First-principles data

r²SCAN+rVV10 gives the band of the antisymmetric N-H stretch of weakly hydrogen-bonded NH2 bonded to Ga (2 modes per cell) at the reacting site before the step N-H* + SiMe3(NMe2) → N-SiMe3* + HNMe2 on GaN(10-10), with one NH2 on each top Ga and one H on each top N (1.0 nm² cell) (remark: rough for a hydrogen-bonded group) a band position with Morse anharmonic correction of 3351 cm-1.

r²SCAN+rVV10 predicts that the band of the O-H stretch of hydrogen-bonded OH bonded to two Al (2 modes per cell) at the reacting site before the step O-H* + RuCp2 → O-Ru(C5H5)* + CpH on hydroxylated α-Al2O3(0001) slab bearing 15.3 bridging OH per square nanometer of surface (slab model with a cell area of 1.4 nm²) (remark: such values missed their lab check in r2SCAN+rVV10; rough for a hydrogen-bonded group) has a band position with Morse anharmonic correction of 3374 cm-1.

r²SCAN+rVV10 predicts that the band of the O-H stretch of hydrogen-bonded OH bonded to two Hf (one mode per cell) at the reacting site after the step O-H* + ZrCl4 → O-ZrCl3* + HCl on hydroxylated m-HfO2(-111) surface (OH coverage: 2.3 nm⁻² terminal, 2.3 nm⁻² bridging) (slab model with a cell area of 1.3 nm²) (remark: such values missed their lab check in r2SCAN+rVV10; the product may have lower forms; rough for a hydrogen-bonded group) has a band position with Morse anharmonic correction of 2765 cm-1.

r²SCAN+rVV10 predicts that the band of the antisymmetric N-H stretch of weakly hydrogen-bonded NH2 bonded to Si (the lower in wavenumber of 2 such; 2 modes per cell) at the reacting site after the step N-H* + HfI4 → N-HfI3* + HI on β-phase Si3N4 (0001) surface with areal densities of 6.0 NH2/nm² and 6.0 NH/nm² (slab model with a cell area of 1.5 nm²) (remark: such values missed their lab check in r2SCAN+rVV10; the product may have lower forms; rough for a hydrogen-bonded group) has a band position with Morse anharmonic correction of 3411 cm-1.

r²SCAN+rVV10 gives the band of the O-H stretch of weakly hydrogen-bonded OH bonded to Al (4 modes per cell) at the reacting site before the step O-H* + HfCl4 → O-HfCl3* + HCl on (10-10) surface of AlN with one OH group bonded to each outermost aluminum and one hydrogen atom to each outermost nitrogen (slab model with a cell area of 0.9 nm²) (remark: rough for a hydrogen-bonded group) a band position with Morse anharmonic correction of 3559 cm-1.

r²SCAN+rVV10 gives the band of the O-H stretch of weakly hydrogen-bonded OH bonded to Hf and Si (one mode per cell) at the reacting site after the step O-HfBr3* + NH3 → O-HfBr2(NH2)* + HBr (earlier: HfBr4 binds at O-H and loses Br as HBr) on low-cristobalite SiO2(101) (single-silanol coverage: 4.9 nm⁻²) (slab model with a cell area of 1.6 nm²) (remark: such values missed their lab check in r2SCAN+rVV10; the product may have lower forms; rough for a hydrogen-bonded group) a band position with Morse anharmonic correction of 3465 cm-1.

r²SCAN+rVV10 gives the band of the O-H stretch of hydrogen-bonded OH bonded to two Zr (the lower in wavenumber of 2 such; one mode per cell) at the reacting site after the step O-H* + SiMe3(NMe2) → O-SiMe3* + HNMe2 on hydroxylated monoclinic ZrO2(001), with 7.5 bridging OH per nm² (1.1 nm² cell) (remark: such values missed their lab check in r2SCAN+rVV10; the product may have lower forms; rough for a hydrogen-bonded group) a band position with Morse anharmonic correction of 3125 cm-1.